Calculated properties

Q: What does r2SCAN ΔSCF give for a Ga atom (neighbours O at 1.81, 1.83, 1.84 and 1.87 Å; nearest metal Zn at 2.71 Å) in low-density amorphous InGaZnO4 (5.24 g/cm³) (defect-free, quenched sample 4) (remark: not checked against measurements; a learned potential made the glass)?
A: The Ga 2p core-level binding energy shift relative to the Ga average in the defect-free film is -0.01 eV.